Task: estimate the r2SCAN result for an In atom (bonded to 5 O at 2.05 to 2.15 Å) in low-density amorphous InGaZnO4 (4.75 g/cm³) (quenched sample no. 6, free of defects) (remark: such values missed their lab check, which had only other elements; a learned potential made the glass).
Answer: C_Q(¹¹⁵In) 162 MHz and quadrupolar asymmetry parameter ηQ 0.86